Computed values

* ZnGaInO4 in P2/m, N-N pair (N_O–N_O), Ga/Zn row ordering, q = -1, point group C1: RPBE at r2SCAN's lattice mean distance from N to 2 Ga neighbours (for the defect's N with the shorter distance to its nearest Ga) 1.893 Å, mean distance from N to 2 Ga neighbours (for the defect's N with the longer distance to its nearest Ga) 1.894 Å